Simulation summary

[r²SCAN+rVV10] (101) face of α-cristobalite (SiO₂) bearing 4.9 single silanols (≡Si–OH) per square nanometre, reaction O-GaMe2* + N2O → O-GaMe(OMe)* + N2 (oxidant's insertion; following O-H* + GaMe3 → O-GaMe2* + CH4; the grafted Ga is bonded to one O and one OH of the surface), 1.63 nm² cell: theoretical gap of the thin slab with its surface states (before the step) = 5.27 eV, theoretical gap of the thin slab with its surface states (at the transition state) = 2.42 eV
[rev-vdW-DF2] bilayer of BiTeBr (Br-Bi-Te from the bottom) on BiTeBr (Te-Bi-Br from the bottom) in AbC AcB stacking, sites lettered from the bottom, anions in capitals (remark: not checked against measurements; sensitive to the choice of valence shells): interlayer spacing between the facing atomic planes = 2.942 Å
[rev-vdW-DF2] bare Mo(110), band of the antisymmetric C-H stretch of CH3 bonded to C (the highest in wavenumber of 3 such; one mode per cell) at the reacting site after the step ZnEt2 → ZnEt* + Et*, 1.1 nm² cell (remark: not checked against measurements; the product may have lower forms): infrared intensity (per cell, field normal to the surface) = 0.0 km/mol
[ωB97M-V/C-PCM//B3LYP-D4] reaction in which H₂O₂ in water oxidizes the germanium–silicon bond of the SiGe model cluster GeH₂(SiH₃)-SiH₃, 6 further explicit waters, etchant at 1 mol/L, multistep oxidation (remark: this method missed its lab check): Gibbs energy of the product complex relative to the separated reactants (25 °C) = -379.0 kJ/mol